Relaxed structures from a DFT study of interstitial O near the interface of amorphous ZrO2 on amorphous Al2O3

They can include metastable forms and reference structures, such as a clean host or a free molecule. Learned potentials proposed many of the starting structures, and made any amorphous part.

A periodic cell (Al52O159Zr40, charge +1, net moment 1 μB), relaxed in r2SCAN:
251
Lattice="11 0 0 0 11 0 0 0 23.5601" pbc="T T T"
O 0.707 4.451 0.152
Zr 0.012 6.497 0.173
Al 3.228 7.06 0.194
Zr 1.105 9.41 0.388
Zr 4.61 2.21 0.473
O 7.124 7.206 0.479
O 2.324 0.075 0.588
O 9.583 3.043 0.565
O 3.721 5.338 0.571
Zr 8.081 1.753 0.849
O 10.098 8.23 1.058
Zr 8.037 8.87 1.083
Zr 4.481 9.928 1.112
O 1.662 7.482 1.283
O 8.595 10.897 1.375
O 4.378 7.697 1.48
O 7.419 4.925 1.597
O 0.871 1.894 1.661
O 6.312 9.751 1.805
Zr 5.341 5.725 1.925
O 4.303 1.014 2.024
O 4.985 3.603 2.029
O 10.206 5.803 2.102
Zr 0.01 3.745 2.187
O 0.759 9.757 2.393
O 6.915 1.54 2.583
Zr 2.075 0.549 2.782
O 3.331 9.812 2.771
O 1.62 4.285 3.085
Zr 10.638 8.014 3.071
O 8.507 8.907 3.127
Zr 2.981 7.875 3.326
Zr 8.288 5.296 3.407
O 3.943 6.08 3.422
O 6.652 6.667 3.368
Zr 7.419 10.731 3.507
Zr 5.171 2.317 3.629
O 9.497 3.567 3.598
O 1.242 7.025 3.93
O 3.28 1.556 4.136
O 9.081 0.721 4.177
O 6.936 3.879 4.219
O 9.382 6.913 4.396
O 0.97 0.718 4.474
O 6.026 9.506 4.469
Zr 2.653 4.94 4.646
O 4.397 3.849 4.722
Zr 7.451 7.904 4.885
Zr 8.357 2.472 5.041
O 10.881 8.933 4.972
O 6.502 1.375 5.138
O 3.42 8.313 5.231
Zr 10.399 10.813 5.523
O 8.428 9.685 5.618
O 1.786 3.363 5.665
O 7.508 5.942 5.701
Zr 2.337 1.38 5.999
Zr 5.812 4.719 5.996
Zr 10.884 7.126 6.084
O 1.58 5.893 6.178
Zr 4.777 9.423 6.179
O 4.16 0.391 6.288
O 10.025 1.936 6.29
O 10.173 5.153 6.307
O 4.138 5.858 6.461
O 7.69 3.43 6.725
O 6.51 8.278 6.678
O 1.3 10.832 6.777
O 4.848 3.23 7.204
Zr 0.721 4.111 7.238
Zr 5.755 1.402 7.457
O 1.086 8.073 7.461
Zr 8.474 5.23 7.551
O 9.348 7.326 7.64
Zr 7.819 9.676 7.583
O 9.922 10.432 7.572
O 7.782 0.791 7.665
Zr 2.868 6.896 7.678
O 1.553 2.304 7.929
O 5.826 10.336 7.931
O 6.41 5.284 7.979
O 3.757 8.732 7.991
Zr 9.545 1.604 8.271
O 9.986 3.729 8.437
Zr 0.742 9.86 8.463
O 1.529 5.451 8.558
O 3.985 1.002 8.865
Zr 5.077 4.213 9.038
O 6.178 2.421 9.232
O 4.085 6.061 9.427
O 10.984 0.721 9.532
O 8.401 9.298 9.505
O 8.587 5.592 9.578
Zr 4.315 10.053 9.552
Zr 2.257 1.775 9.785
O 3.198 3.646 9.799
O 2.193 10.432 9.829
Zr 9.463 7.455 9.919
O 8.925 2.178 10.143
O 0.057 8.717 10.057
O 5.801 8.509 10.163
O 2.286 7.422 10.293
Zr 2.105 5.355 10.509
O 0.794 3.729 10.636
Zr 9.596 4.064 10.631
O 5.846 10.97 10.672
Zr 5.654 1.903 11.129
O 5.597 4.062 11.077
O 10.65 6.086 11.095
Zr 4.493 7.277 11.073
Zr 7.289 9.63 11.198
O 3.733 1.577 11.446
Zr 10.177 0.858 11.474
O 3.691 9.129 11.46
O 8.462 7.864 11.613
Zr 1.573 8.973 11.569
O 1.296 1.449 11.747
O 8.205 0.362 11.952
O 8.249 4.479 12.162
O 3.261 5.943 12.21
O 6.179 6.581 12.215
O 10.178 2.735 12.294
Al 6.523 4.849 12.29
O 10.947 10.119 12.304
Al 0.885 3.184 12.356
Al 2.744 1.241 12.899
Al 10.778 6.315 12.867
O 6.477 2.138 12.964
O 1.142 7.489 13.018
Al 7.555 7.37 13.131
O 0.698 4.816 13.188
O 6.956 9.119 13.177
O 2.122 10.486 13.404
Al 8.112 1.358 13.537
O 2.245 2.938 13.502
O 9.117 6.343 13.702
Al 2.756 6.644 13.793
O 4.229 0.684 13.867
O 9.801 0.74 13.879
Al 8.412 4.577 14.137
O 6.624 4.652 14.057
Al 0.323 10.688 14.051
O 3.565 8.226 14.152
Al 5.624 1.558 14.422
O 8.65 2.847 14.473
Al 3.579 10.04 14.45
O 7.024 0.488 14.74
O 4.384 5.902 14.678
Al 1.54 4.154 14.787
Al 6.854 9.718 14.846
O 6.775 7.335 14.92
O 0.866 1.242 15.006
Al 10.229 2.146 15.079
O 1.943 5.905 15.232
Al 4.916 7.567 15.191
Al 5.394 4.643 15.303
O 10.844 9.669 15.418
O 10.855 3.859 15.476
O 5.188 9.518 15.47
O 5.218 2.848 15.566
O 8.237 9.19 15.813
O 8.442 5.226 15.973
O 3.042 10.801 15.985
Al 2.224 1.409 16.091
O 2.453 3.272 16.073
Al 8.21 7.328 16.079
O 9.985 7.105 16.393
O 9.65 1.23 16.496
Al 9.34 10.426 16.513
Al 10.264 5.214 16.586
Al 0.072 8.472 16.703
O 4.292 7.392 16.862
Al 2.317 6.343 16.965
O 5.846 4.898 17.067
Al 4.337 10.343 17.21
Al 5.492 2.441 17.324
O 5.277 0.773 17.442
O 1.652 7.995 17.398
O 7.243 2.863 17.514
Al 7.636 4.665 17.486
O 0.748 5.571 17.497
Al 8.488 1.649 17.719
O 7.351 7.168 17.673
O 2.351 1.648 17.795
O 10.304 9.674 17.823
O 8.014 10.97 17.798
Al 2.498 3.482 17.867
O 3.201 5.22 18.033
Al 5.602 7.629 18.008
O 9.627 4.396 18.115
O 5.52 9.357 18.243
O 2.97 10.185 18.507
O 4.341 3.165 18.569
Al 4.882 4.977 18.625
Al 6.919 10.207 18.905
Al 2.144 8.721 18.954
O 1.193 3.638 19.089
Al 2.293 0.662 19.221
Al 0.142 5.137 19.157
O 7.628 5.103 19.235
O 9.069 2.053 19.303
O 5.3 6.569 19.363
Al 8.042 6.935 19.427
Al 10.575 10.399 19.411
O 0.551 0.842 19.55
O 9.785 6.78 19.664
O 7.729 8.823 19.689
Al 8.815 3.817 19.758
O 0.65 9.059 19.873
O 1.142 6.257 20.166
O 3.045 7.937 20.231
O 6.703 0.396 20.282
O 2.583 2.036 20.37
Al 0.711 2.492 20.366
O 5.333 4.38 20.429
Al 3.939 3.17 20.532
Al 0.029 7.57 20.613
O 9.399 10.787 20.627
Al 8.249 1.277 20.723
O 10.342 4.039 20.715
Al 2.695 6.269 21.021
O 3.844 10.487 21.002
O 2.54 10.968 21.043
O 7.829 3.044 21.064
O 7.291 6.916 21.137
Al 5.753 6.02 21.152
O 2.968 4.478 21.335
Al 7.308 8.643 21.399
O 5.011 2.141 21.547
Al 4.061 8.649 21.525
Al 5.421 0.265 21.562
O 5.714 9.324 21.673
Al 6.338 3.416 21.833
O 4.355 6.864 21.94
O 0.399 2.336 22.139
O 0.075 8.023 22.322
Al 9.475 10.634 22.387
O 8.38 0.999 22.503
Al 10.314 3.772 22.611
O 6.382 5.029 22.569
O 8.411 9.25 22.613
O 1.951 6.294 22.671
O 9.397 5.418 22.91
Al 2.471 4.484 23.114
O 3.153 8.834 23.108
O 0.033 10.912 23.11
O 5.176 0.308 23.306
O 2.747 2.706 23.407
Al 1.26 1.451 23.486
O 6.525 2.672 23.488
Al 7.731 5.64 23.528

A periodic cell (Al52O159Zr40, charge +1, net moment 1 μB), relaxed in r2SCAN:
251
Lattice="11 0 0 0 11 0 0 0 23.5601" pbc="T T T"
O 0.707 4.451 0.151
Zr 0.013 6.497 0.173
Al 3.228 7.06 0.195
Zr 1.106 9.41 0.388
Zr 4.61 2.21 0.473
O 7.123 7.206 0.479
O 2.324 0.075 0.586
O 9.584 3.042 0.564
O 3.721 5.338 0.571
Zr 8.082 1.753 0.849
O 10.098 8.229 1.058
Zr 8.037 8.87 1.082
Zr 4.481 9.928 1.113
O 1.662 7.482 1.283
O 8.596 10.897 1.374
O 4.378 7.697 1.48
O 7.42 4.925 1.597
O 0.872 1.895 1.66
O 6.313 9.75 1.804
Zr 5.341 5.725 1.926
O 4.304 1.013 2.024
O 4.986 3.602 2.029
O 10.207 5.802 2.101
Zr 0.01 3.745 2.187
O 0.757 9.758 2.391
O 6.916 1.54 2.582
Zr 2.075 0.549 2.782
O 3.329 9.812 2.77
O 1.62 4.285 3.086
Zr 10.638 8.013 3.071
O 8.507 8.907 3.127
Zr 2.982 7.874 3.326
Zr 8.288 5.296 3.407
O 3.943 6.079 3.421
O 6.652 6.667 3.368
Zr 7.419 10.73 3.507
Zr 5.172 2.317 3.629
O 9.498 3.567 3.598
O 1.242 7.025 3.929
O 3.281 1.557 4.136
O 9.082 0.721 4.176
O 6.937 3.878 4.219
O 9.383 6.913 4.395
O 0.97 0.718 4.474
O 6.027 9.505 4.469
Zr 2.654 4.939 4.647
O 4.399 3.848 4.722
Zr 7.451 7.904 4.885
Zr 8.358 2.472 5.041
O 10.882 8.933 4.972
O 6.503 1.374 5.137
O 3.42 8.312 5.231
Zr 10.4 10.813 5.522
O 8.429 9.685 5.618
O 1.787 3.362 5.665
O 7.508 5.941 5.701
Zr 2.338 1.379 5.999
Zr 5.813 4.718 5.996
Zr 10.885 7.125 6.084
O 1.58 5.892 6.177
Zr 4.777 9.422 6.179
O 4.161 0.39 6.287
O 10.025 1.936 6.289
O 10.174 5.152 6.307
O 4.138 5.857 6.461
O 7.689 3.43 6.725
O 6.511 8.278 6.678
O 1.301 10.832 6.777
O 4.848 3.229 7.204
Zr 0.721 4.111 7.238
Zr 5.756 1.401 7.457
O 1.087 8.072 7.461
Zr 8.474 5.229 7.551
O 9.349 7.326 7.64
Zr 7.819 9.675 7.583
O 9.922 10.431 7.571
O 7.783 0.79 7.665
Zr 2.869 6.896 7.678
O 1.551 2.303 7.93
O 5.827 10.336 7.931
O 6.41 5.283 7.979
O 3.758 8.732 7.991
Zr 9.546 1.604 8.271
O 9.985 3.729 8.437
Zr 0.743 9.86 8.463
O 1.529 5.451 8.558
O 3.984 1.001 8.863
Zr 5.077 4.212 9.038
O 6.178 2.42 9.232
O 4.085 6.06 9.427
O 10.983 0.719 9.532
O 8.402 9.298 9.504
O 8.587 5.591 9.579
Zr 4.315 10.053 9.552
Zr 2.258 1.774 9.784
O 3.198 3.646 9.798
O 2.193 10.431 9.829
Zr 9.464 7.455 9.919
O 8.926 2.178 10.144
O 0.058 8.716 10.057
O 5.801 8.508 10.163
O 2.287 7.422 10.292
Zr 2.106 5.355 10.509
O 0.793 3.73 10.636
Zr 9.597 4.064 10.63
O 5.846 10.969 10.671
Zr 5.657 1.902 11.13
O 5.597 4.061 11.078
O 10.65 6.086 11.095
Zr 4.494 7.277 11.072
Zr 7.289 9.63 11.197
O 3.735 1.577 11.445
Zr 10.178 0.858 11.473
O 3.691 9.129 11.459
O 8.462 7.864 11.613
Zr 1.574 8.973 11.568
O 1.297 1.449 11.746
O 8.204 0.363 11.951
O 8.249 4.479 12.162
O 3.262 5.943 12.21
O 6.179 6.581 12.215
O 10.179 2.734 12.295
Al 6.524 4.849 12.29
O 10.947 10.119 12.304
Al 0.885 3.184 12.356
Al 2.746 1.241 12.897
Al 10.778 6.316 12.867
O 6.478 2.139 12.966
O 1.143 7.489 13.018
Al 7.555 7.369 13.13
O 0.699 4.816 13.188
O 6.956 9.119 13.177
O 2.122 10.486 13.403
Al 8.112 1.357 13.537
O 2.246 2.937 13.502
O 9.117 6.343 13.701
Al 2.756 6.644 13.793
O 4.229 0.684 13.866
O 9.801 0.739 13.879
Al 8.412 4.576 14.137
O 6.624 4.652 14.057
Al 0.323 10.688 14.05
O 3.565 8.226 14.152
Al 5.625 1.557 14.423
Al 3.579 10.04 14.45
O 8.65 2.846 14.473
O 7.024 0.487 14.74
O 4.384 5.902 14.678
Al 1.541 4.154 14.787
Al 6.854 9.716 14.846
O 6.775 7.336 14.92
O 0.867 1.242 15.005
Al 10.229 2.146 15.079
O 1.944 5.905 15.232
Al 4.916 7.567 15.19
Al 5.395 4.643 15.303
O 10.844 9.669 15.418
O 10.856 3.859 15.476
O 5.189 9.518 15.47
O 5.218 2.848 15.566
O 8.238 9.19 15.812
O 8.443 5.226 15.973
O 3.042 10.801 15.984
Al 2.225 1.409 16.09
O 2.453 3.272 16.072
Al 8.211 7.327 16.079
O 9.986 7.105 16.393
O 9.651 1.23 16.496
Al 9.341 10.426 16.512
Al 10.265 5.214 16.585
Al 0.073 8.472 16.703
O 4.291 7.392 16.861
Al 2.319 6.343 16.965
O 5.847 4.899 17.066
Al 4.337 10.342 17.209
Al 5.493 2.441 17.324
O 5.277 0.772 17.441
O 1.653 7.995 17.398
O 7.244 2.863 17.514
Al 7.637 4.665 17.486
O 0.749 5.571 17.496
Al 8.489 1.65 17.719
O 7.352 7.168 17.673
O 2.352 1.648 17.794
O 10.305 9.674 17.823
O 8.015 10.97 17.797
Al 2.498 3.482 17.866
O 3.202 5.22 18.032
Al 5.602 7.628 18.007
O 9.628 4.396 18.115
O 5.521 9.357 18.242
O 2.971 10.185 18.506
O 4.342 3.164 18.569
Al 4.882 4.977 18.624
Al 6.92 10.207 18.904
Al 2.144 8.722 18.954
O 1.194 3.638 19.089
Al 2.294 0.662 19.22
Al 0.143 5.137 19.157
O 7.629 5.103 19.235
O 9.07 2.053 19.302
O 5.301 6.569 19.362
Al 8.042 6.935 19.426
Al 10.576 10.399 19.41
O 0.552 0.842 19.549
O 9.786 6.78 19.664
O 7.73 8.824 19.688
Al 8.815 3.818 19.758
O 0.65 9.059 19.872
O 1.143 6.257 20.166
O 3.046 7.937 20.231
O 6.703 0.396 20.281
O 2.584 2.035 20.369
Al 0.712 2.492 20.365
O 5.334 4.38 20.428
Al 3.94 3.169 20.531
Al 0.03 7.57 20.613
O 9.4 10.787 20.627
Al 8.25 1.277 20.722
O 10.343 4.04 20.714
Al 2.696 6.269 21.021
O 3.843 10.487 21.003
O 2.539 10.967 21.043
O 7.83 3.045 21.064
O 7.291 6.916 21.136
Al 5.754 6.02 21.151
O 2.969 4.478 21.335
Al 7.308 8.642 21.398
O 5.012 2.14 21.547
Al 4.062 8.649 21.525
Al 5.422 0.265 21.562
O 5.715 9.324 21.671
Al 6.339 3.416 21.833
O 4.356 6.864 21.939
O 0.399 2.336 22.139
O 0.075 8.023 22.322
Al 9.475 10.634 22.387
O 8.379 0.999 22.503
Al 10.314 3.772 22.61
O 6.382 5.029 22.568
O 8.411 9.25 22.612
O 1.951 6.294 22.67
O 9.397 5.418 22.91
Al 2.472 4.484 23.114
O 3.154 8.833 23.108
O 0.033 10.912 23.11
O 5.177 0.307 23.306
O 2.748 2.706 23.407
Al 1.261 1.451 23.485
O 6.526 2.671 23.487
Al 7.732 5.64 23.527

A periodic cell (Al52O159Zr40, charge +1, net moment 1 μB), relaxed in r2SCAN:
251
Lattice="11 0 0 0 11 0 0 0 23.5601" pbc="T T T"
O 0.688 4.502 0.145
Al 3.248 7.139 0.061
Zr 0.006 6.547 0.152
Zr 4.67 2.308 0.437
Zr 1.07 9.446 0.37
O 9.606 3.086 0.516
O 3.721 5.42 0.542
O 2.205 0.131 0.643
O 7.055 7.237 0.55
Zr 8.106 1.81 0.805
O 10.086 8.29 1.05
Zr 8.031 8.898 1.062
Zr 4.494 9.958 1.072
O 1.647 7.528 1.263
O 4.343 7.79 1.398
O 8.533 10.934 1.429
O 7.416 4.983 1.613
O 0.812 1.94 1.698
O 6.3 9.724 1.836
Zr 5.337 5.817 1.872
O 4.42 1.061 1.957
O 4.976 3.687 2.016
O 10.191 5.866 2.124
Zr 10.975 3.804 2.162
O 0.788 9.742 2.439
O 6.983 1.645 2.623
O 3.369 9.875 2.726
Zr 2.04 0.564 2.774
O 1.606 4.315 3.053
Zr 10.624 8.019 3.06
O 8.51 8.932 3.134
Zr 2.929 7.935 3.237
Zr 8.26 5.328 3.412
O 3.912 6.16 3.366
O 6.623 6.695 3.401
Zr 7.409 10.775 3.412
Zr 5.177 2.388 3.596
O 9.469 3.582 3.586
O 1.241 7.017 3.908
O 3.297 1.561 4.094
O 6.923 3.919 4.242
O 9.034 0.684 4.28
O 9.368 6.937 4.417
O 0.964 0.723 4.492
O 6.078 9.598 4.509
Zr 2.624 5.01 4.584
O 4.374 3.914 4.697
Zr 7.441 7.94 4.898
Zr 8.342 2.491 5.045
O 10.921 8.938 4.968
O 6.45 1.468 5.188
O 3.415 8.394 5.158
O 1.787 3.39 5.624
Zr 10.413 10.787 5.55
O 7.487 5.974 5.744
O 8.526 9.561 5.729
Zr 2.346 1.418 5.962
Zr 5.786 4.755 5.989
Zr 10.838 7.128 6.074
O 1.536 5.908 6.157
Zr 4.76 9.453 6.151
O 4.156 0.431 6.314
O 10.054 1.988 6.307
O 10.129 5.147 6.301
O 4.114 5.909 6.457
O 7.662 3.442 6.742
O 6.473 8.308 6.689
O 1.344 10.85 6.801
O 4.833 3.254 7.203
Zr 0.692 4.093 7.183
Zr 5.78 1.429 7.409
O 1.051 8.095 7.435
O 7.811 0.787 7.641
Zr 8.447 5.223 7.566
Zr 2.819 6.917 7.643
Zr 7.818 9.666 7.613
O 9.969 10.451 7.613
O 9.348 7.292 7.695
O 1.589 2.324 7.917
O 6.374 5.321 8.006
O 3.725 8.756 7.971
O 5.831 10.37 7.953
Zr 9.578 1.591 8.266
O 9.984 3.727 8.454
O 1.503 5.429 8.523
Zr 0.811 9.876 8.457
O 4.022 1.005 8.942
Zr 5.058 4.219 9.031
O 6.188 2.453 9.225
O 0.056 0.734 9.543
O 3.996 6.142 9.456
O 8.471 9.3 9.528
Zr 4.347 10.02 9.54
O 8.566 5.573 9.613
Zr 2.257 1.766 9.79
O 3.189 3.682 9.783
Zr 9.467 7.414 9.914
O 2.231 10.43 9.879
O 2.001 7.5 10.072
O 5.892 8.486 10.138
O 0.11 8.664 10.093
O 8.961 2.138 10.152
Zr 2.054 5.325 10.463
O 0.828 3.676 10.637
Zr 9.609 4.035 10.631
O 5.813 10.923 10.782
Zr 5.625 1.888 11.093
O 5.575 4.105 11.077
O 10.693 6.033 11.076
Zr 4.723 7.172 11.092
Zr 7.35 9.639 11.219
O 3.692 8.911 11.355
Zr 10.214 0.871 11.482
O 3.709 1.671 11.463
O 8.515 7.853 11.626
Zr 1.576 8.985 11.632
O 1.308 1.435 11.789
O 8.24 0.354 11.957
O 3.2 6.077 12.094
O 8.286 4.426 12.171
O 6.293 6.514 12.236
O 10.208 2.743 12.299
Al 6.573 4.752 12.32
O 10.969 10.111 12.309
Al 0.92 3.174 12.381
Al 2.768 1.241 12.924
O 6.492 2.156 12.919
Al 10.801 6.277 12.86
O 1.128 7.486 13.018
O 0.765 4.811 13.177
Al 7.634 7.344 13.156
O 6.998 9.087 13.172
O 2.154 10.46 13.381
Al 8.133 1.359 13.528
O 2.263 2.916 13.555
O 9.157 6.298 13.691
O 4.292 0.636 13.777
Al 2.762 6.621 13.778
O 9.839 0.748 13.862
O 6.656 4.608 14.082
O 3.578 8.204 14.119
Al 0.342 10.687 14.075
Al 8.445 4.553 14.186
Al 5.639 1.554 14.383
Al 3.627 10.023 14.423
O 8.661 2.819 14.484
O 4.412 5.863 14.576
O 7.034 0.479 14.702
Al 1.558 4.108 14.842
Al 6.875 9.709 14.837
O 6.81 7.306 14.907
O 0.886 1.207 15.06
Al 10.248 2.13 15.093
O 1.989 5.849 15.234
Al 4.934 7.53 15.156
Al 5.402 4.616 15.307
O 10.844 3.858 15.45
O 5.205 9.486 15.421
O 10.842 9.642 15.399
O 5.213 2.807 15.568
O 8.246 9.188 15.82
O 3.108 10.842 15.92
O 8.45 5.211 15.979
Al 8.211 7.326 16.109
Al 2.206 1.357 16.218
O 2.397 3.207 16.171
O 9.986 7.086 16.394
O 9.676 1.23 16.51
Al 9.335 10.429 16.549
Al 10.26 5.198 16.614
Al 0.065 8.457 16.691
O 4.304 7.316 16.807
Al 2.303 6.258 16.984
O 5.848 4.896 17.051
Al 4.329 10.316 17.178
Al 5.511 2.397 17.342
O 1.627 7.906 17.334
O 5.324 0.716 17.505
O 7.254 2.854 17.513
Al 7.636 4.663 17.499
O 0.751 5.479 17.521
Al 8.525 1.669 17.742
O 7.335 7.169 17.665
O 10.351 9.696 17.818
O 8.021 10.991 17.779
O 2.496 1.551 17.924
Al 2.541 3.393 17.968
Al 5.584 7.611 17.976
O 9.602 4.38 18.116
O 3.202 5.169 18.082
O 5.504 9.33 18.161
O 2.918 10.067 18.325
O 4.417 3.153 18.594
Al 4.91 4.967 18.644
Al 6.838 10.273 18.837
Al 2.114 8.653 18.869
O 1.176 3.525 19.15
Al 0.164 5.017 19.202
O 7.599 5.123 19.235
O 9.113 2.071 19.321
O 5.295 6.585 19.349
Al 2.671 0.494 19.413
Al 7.971 6.987 19.449
Al 10.679 10.377 19.427
O 0.846 0.633 19.729
O 9.694 6.899 19.653
O 7.597 8.882 19.674
Al 8.805 3.856 19.774
O 0.673 8.988 19.85
O 1.099 6.235 20.15
O 3.034 7.903 20.139
O 6.674 0.442 20.239
Al 1 2.289 20.407
O 2.753 1.968 20.486
O 5.323 4.441 20.459
Al 3.965 3.201 20.6
Al 10.981 7.548 20.591
O 3.774 10.598 20.622
O 9.424 10.794 20.566
Al 8.234 1.292 20.704
O 10.248 4.249 20.739
Al 2.666 6.298 20.992
O 7.824 3.063 21.055
Al 5.683 6.108 21.172
O 7.225 6.992 21.163
Al 5.257 0.287 21.391
O 2.956 4.51 21.35
Al 7.196 8.731 21.384
Al 3.92 8.88 21.365
O 5.08 2.235 21.63
O 5.608 9.389 21.743
Al 6.372 3.508 21.843
O 4.283 6.963 21.931
O 0.426 2.402 22.106
O 0.025 8.052 22.301
Al 9.475 10.629 22.315
O 8.425 1.026 22.484
Al 10.313 3.847 22.543
O 6.34 5.12 22.589
O 1.912 6.334 22.645
O 8.349 9.296 22.597
O 4.297 0.331 23.045
O 9.369 5.491 22.952
O 3.031 8.918 23.016
Al 2.459 4.537 23.123
O 10.998 10.946 23.087
O 5.775 0.415 23.308
Al 1.23 1.542 23.522
O 2.742 2.773 23.481
O 6.611 2.847 23.537
Al 7.708 5.701 23.537
